When Ta3B2S3 in P3m1 is calculated with r²SCAN, the shear modulus μ is 37 GPa and the elastic modulus is 93 GPa. When LiMgB4 in P6/mmm is calculated with r²SCAN, the ρ is 2.22 g cm⁻³, the energy above the convex hull of competing phases is 126 meV/atom, the cohesive energy per atom is 4.78 eV atom⁻¹ and the D(EF) is 0.22 per eV per atom. When Ba3Ta2Si2N8 in Pca2_1 is calculated with r²SCAN, the shear modulus μ is 44 GPa and the elastic modulus is 112 GPa. When wurtzite ZnTe in P63mc is calculated with HSEsol, the ε∞ is 7.32, the lowest Γ-point optical vibrational wavenumber is 42 1/cm and the highest phonon frequency at Γ with the non-analytical term correction is 212 1/cm. Measurements on ZnTe (sphalerite, F-43m) find an electronic permittivity of 7.28. We ran r²SCANh on ordered Mg0.5Cd0.5O in R-3m and found that its ε∞ is 3.96, its lowest Γ-point optical vibrational wavenumber is 165 1/cm and its highest phonon frequency at Γ with the non-analytical term correction is 615 1/cm. When ordered Cd0.2Zn0.8O in I-4 is calculated with r²SCAN, the formation energy from the elements is -1.53 eV atom⁻¹. When Bi4O4TeCl2 in I4/mmm is calculated with r²SCAN, the computed band-gap energy is 0.46 eV. We ran r²SCAN on MnHg2Ga4Sn2 in P2/m and found that its ρ is 8.41 g cm⁻³, its cohesive energy per atom is 2.39 eV atom⁻¹ and its D(EF) is 0.368 per eV per atom. When Dy2O3 in R-3c is calculated with r²SCAN (remark: 4f moments left out), the net magnetization is 0.00 Bohr magnetons per atom. We ran r²SCAN on InSCl in Pbca and found that its frequency of the most intense infrared-active mode is 281 1/cm, its band strength A of the most intense infrared absorption is 209 km/mol per formula unit, its volume-normalised total infrared band strength is 7.19 km/mol per Å³, its relative contribution of the strongest band to the total infrared intensity is 34 % and its highest zone-centre vibrational wavenumber excluding the longitudinal-optical (LO) shift is 364 1/cm. We ran r²SCAN on PtZn4 in Im-3m and found that its V/N is 18.7 A^3/atom. We ran r²SCAN on CsBaSb(100) in Pnma and found that its surface energy γ is 0.30 J/m^2. When Ta5W8Cu in P4/mmm is calculated with r²SCAN, with independent particles, the imaginary part of the film's refractive index at 365 nm is 2.88 and the n_film(365 nm) is 3.09. We ran HSE on SiC in R-3m and found that its computed band-gap energy is 1.79 eV. When SiC (4H, P63mc) is measured, the band gap is 3.26 eV (300 K). When TiPtGa in P6_3/mmc is calculated with r²SCAN, the computed band-gap energy is 0.00 eV. We ran r²SCAN+U on AgFeGe2O6 in C2/c (temperature: 300) and found that its four-phonon scattering fraction for heat-carrying modes at 300 K from the Boltzmann transport equation with r2SCAN+U is 21.9 % and its thermal-conductivity-weighted median phonon mean free path Λ50 at 300 K (Boltzmann transport, r2SCAN with Hubbard U) is 7.2 nm.